Calculated properties

r2SCAN+rVV10 predicts that a full inhibitor layer of methoxytrimethylsilane (bound by SiMe3(OMe) + H* → SiC3H9* + CH4O) on amorphous HfO2 with 6.7 OH per nm² (1.19 nm² cell, 2.5 molecules per nm²) (remark: one patch of a glass that a learned potential made) has a mean surface-adsorbate Si-O bond length of 1.66 Å, a mean Q_Bader of a molecule's largest adsorbed fragment of 0.84 e and a change in cell dipole moment relative to the uninhibited surface, positive with the positive end outward of 0.15 e Å.